NiCu in Pm-3m, on the lattice of NiAl
functional: PBE
remark: doubtful
D(E) averaged from about 0.2 eV below to about 0.2 eV above EF: 1.325 states/eV per atom
spin polarization around the Fermi energy: -57.45 %

BO2N, sheet, +0.5% uniaxial strain in its plane, at right angles to a shortest lattice vector
functional: rev-vdW-DF2
ΔE vs. the undeformed cell: 0.166 meV per atom
in-plane uniaxial stress (+ tensile, − compressive): 0.666 N/m

HfTiV2O8 in Cm
functional: PBEsol
d_min(Hf–first shell): 1.995 Å
maximum distance from Hf to its first-shell neighbors: 2.123 Å

Pd2RuPtSi8 in Pmm2, on the lattice of Co2RuPtSi8
functional: PBEsol
computed VBM–CBM gap: 0.00 eV

WReSSe3, sheet
functional: PET-OMat-S (machine-learned potential)
E_f: -0.43 eV/atom

Sn2C in P-3m1
functional: r2SCAN
D(E) averaged from about 0.2 eV below to about 0.2 eV above EF: 0.532 states/eV per atom

Na2TaNbO6 in R3
functional: MS2
computed VBM–CBM gap: 2.88 eV

TiCoO2Br2, 2D sheet, -1% uniaxial strain in its plane, at right angles to a shortest lattice vector
functional: PBEsol
maximum spin magnetic moment on a single atom: 2.401 Bohr magnetons
ΔE vs. the undeformed cell: 0.752 meV per atom
in-plane uniaxial stress (+ tensile, − compressive): -1.218 N/m

Al6AgCo3Ir2 in P-3m1
functional: PET-OMat-S (machine-learned potential)
wavenumber of the lowest-lying optical phonon at the Brillouin zone centre (negative if imaginary): 71.03 cm-1

ScLuO3 in P3m1
functional: PBEsol
E_f: -3.65 eV/atom

TaW3Si8 in Immm
functional: PET-OMat-S (machine-learned potential)
shear modulus (VRH average): 151.6 GPa
Hill-averaged Young's modulus: 364.8 GPa

Co6WTa in P4/mmm, +0.8% biaxial strain in the (001) plane
functional: r2SCAN
computed VBM–CBM gap: 0.00 eV

delafossite InCuO2
functional: r2SCAN+D3(BJ)
computed smallest valence-to-conduction band gap at the same k-point: 1.230 eV

SnSi2 in Fm-3m
functional: GFN1-xTB (tight binding)
cell volume per atom: 21.8 Å3/atom

GeS2, sheet, -0.8% biaxial strain in its plane
functional: PBE
ionization potential: 5.62 eV

AlGaAs2 in P3m1
functional: PET-MAD-S 1.6 (machine-learned potential)
remark: without LO-TO splitting
ω_max(Γ): 361 cm-1

NiV7Na4O16 in Pm
functional: PBE+U
cell volume per atom: 10.6 Å3/atom

Sn4STe7 in Pm
functional: rev-vdW-DF2
cell volume per atom: 32.3 Å3/atom

AlCl3, 2D sheet
functional: r2SCAN
remark: without LO-TO splitting
ω_max(Γ): 495 cm-1

MoWN2 in P-3m1
functional: PBEsol
D(E) averaged from about 0.2 eV below to about 0.2 eV above EF: 0.431 states/eV per atom
Fermi-surface average of vF: 7.474 10⁵ m/s

GeSiO4 in Cc, +0.8% biaxial strain in the (001) plane
functional: MACE-MPA-0 (machine-learned potential)
cell volume per atom: 16.6 Å3/atom

Zn2Mg6CN in P4/mmm
functional: r2SCAN
D(E) averaged from about 0.2 eV below to about 0.2 eV above EF: 0.320 states/eV per atom

SnO2 in Cc
functional: vdW-DF-cx
remark: doubtful
harmonic average of the effective mass of holes over crystal directions: 4.292 m0

zinc-blende BiGa, +1% uniaxial strain along [110]
functional: PBEsol
computed VBM–CBM gap: 0.00 eV

Ga4TeSeS2 in Fmm2
functional: r2SCAN
a: 6.248 Å
cell length b: 10.94 Å
c-axis lattice parameter: 11.55 Å
D_calc: 4.628 g/cm3
average distance from each atom to its closest neighbor: 2.530 Å

CuCo in Fd-3m
functional: LDA
remark: doubtful: it includes the strain energy of another functional's geometry
ΔE vs. R-3m order: -7.788 meV per atom

BiSbTe3 in Cc, at 0.5 GPa
functional: HSE06@PBE
computed smallest valence-to-conduction band gap at the same k-point: 0.871 eV

Ni8CoFe3 in Pmmm
functional: EAM (force field)
cell volume per atom: 11.1 Å3/atom

Zn9Co2K in P6/mmm, at 3 GPa
functional: PBEsol
remark: doubtful: the cell's symmetry or starting geometry may have kept it from a lower structure
cell volume per atom: 16.1 Å3/atom

SnHfS4 in P-3m1
functional: GW (G0W0 from LDA)
computed VBM–CBM gap: 1.87 eV

AlGaAsSb in R3m, +2% uniaxial strain along [0001], other dimensions held
functional: PET-OMat-S (machine-learned potential)
remark: without LO-TO splitting
ω_max(Γ): 307 cm-1

Li2ZnSnS4 in I-42m
functional: optB88-vdW
electron band mass: 0.26 m0